DFT results

crystal; space group; system; method; remark; largest atomic spin magnetic moment [Bohr magnetons]
Mg1 Mn1 S2; Cm; (010) slab, film thickness 7.3 Å; SCAN; not the ground state; 4.409
Cl2 Cr1 O2 V1; Pmm2; sheet, layer count 3; rev-vdW-DF2; -; 2.884
protactinium tetrabromide; I4_1/amd; -; GGA-PBEsol; -; 0.922
potassium molybdate(VI); P-1; Sr_K defect (site 2 of 2), on 1 of 8 sublattice sites; r²SCAN; -; 0.629
Mg1 O3 Zn2; Cmc2_1; N_O defect (next to 2 Mg and 2 Zn), 5.56% N doping; GGA-PBEsol; doubtful; 0.426
Br1 Cl1 Ti1; P4/nmm; (100) slab, film thickness 11.5 Å; GGA-PBE; -; 1.677
Na2Cu2TeO6; C2/m; -; r²SCAN; -; 0.650
Hf1 O8 Ta2 Ti1; I4/mmm; -; GGA-PBE; -; 0.812